First-principles data

When CO2 in Pbcn is calculated with DFT (LDA) (remark: doubtful: it includes the strain energy of another functional's geometry), the E − E(P42/mnm) is 8.41 meV/atom.